DFT results

ordered Hf0.25Zr0.75O2 [I-42m], +2.25% biaxial strain in the (001) plane / HSE06@PBE / computed smallest direct gap: 5.840 eV